Calculated properties

Ti diffusion along the Σ3 (110) twist grain boundary in bcc Mo | RPBE (remark: the same calculation in r2SCAN missed its lab check) | relative energy of substitutional Ti, referenced to the most stable Ti state there 0.00 eV | relative energy of the substitutional Ti–vacancy pair on Mo sites, referenced to the most stable Ti state there 2.44 eV
amorphous gallium zinc oxide with an atomic Ga:Zn ratio of 2:1, O atom (bonded to 1 Ga and 2 Zn; 3.39 Å from the defect) at an O vacancy (charge +2; the missing O was bonded to 2 Ga and 1 Zn; nearest metals Ga at 1.9 Å, Ga at 2.0 Å, Zn at 2.0 Å, Zn at 3.2 Å and Ga at 3.3 Å) | DFT (r2SCAN) (remark: not checked against measurements; a learned potential made the glass; includes a lasting rearrangement of the glass; without the cell's charged background, about 0.2 eV higher per unit of positive charge; with the core hole its sign may differ) | O 1s binding energy shift without final-state effects, relative to the O average in the defect-free film -0.77 eV | initial-state O 1s core-level binding energy shift relative to the same atom in the defect-free structure -0.26 eV
Ga and Gd co-doped wurtzite AlN (4.17% and 4.17% of cation sites, respectively), stress-free, one quasi-random Al44Ga2Gd2N48 cell, single domain | DFT (r2SCAN) (remark: the same calculation in r2SCAN+rVV10 missed its lab check) | piezoelectric tensor component d33 5.4 pm/V | piezoelectric tensor component d31 -2.3 pm/V | piezoelectric tensor component d15 -3.0 pm/V | film piezoelectric modulus d33,f under substrate clamping, along c 4.03 pm/V
amorphous multicomponent oxide with In, Ga and Zn cations in a mole ratio of 10:1:1, O atom (bonded to 3 In and 1 Ga; 3.95 Å from the defect) at interstitial H (charge +1; as a hydroxyl; nearest metals Zn at 2.5 Å, In at 2.8 Å, In at 2.9 Å, In at 3.0 Å and In at 3.0 Å) | LAK on r²SCAN geometries (remark: such values missed their lab check; a learned potential made the glass; the structure isn't a minimum in HSE06; includes a lasting rearrangement of the glass) | ¹⁷O NMR quadrupolar coupling parameter C_Q -2.33 MHz